DFT results

According to B3LYP-D4/C-PCM with no outer waters, [Ce(HO2)(O2)(H2O)5]+ in aqueous media (roughly capped square antiprismatic, singlet, ligand bound by 3 O and 1 OH, protonated at coordinated O; ligand, in any protonation state: peroxide) has a shortest bond length from Ce to the ligand's O of 2.167 Å, a longest bond length from Ce to the ligand's O of 2.257 Å, a bond length from Ce to the ligand's OH of 2.549 Å, a shortest bond length from Ce to water of 2.544 Å and a longest bond length from Ce to water of 2.581 Å.